Simulation summary

Within r²SCAN-D4//ωB97X-D3(BJ), the gas-phase dissociation MoCl3(OtBu) → MoCl3 + OtBu (remark: not checked against measurements) is found to have a BDE(0 K) of 3.56 eV.
Within HSE06, Ni2SbTe2 in P6_3/mmc (crystal structure from r2SCAN) (remark: without dispersion, so weakly bound layers or chains may lie too far apart) is found to have a ⟨v_F⟩ of 6.64 ×10⁵ m/s.